When Mo interstitial migration in tantalum diboride (P6/mmm, hexagonal) is calculated with r²SCAN, the μ(Mo) at the transition state is 0 μB, the saddle-point relaxation volume is 31.2 Å^3, the d_min(Mo-B) at the TS is 2.15 Å and the d_min(Mo-Ta) at the TS is 2.53 Å.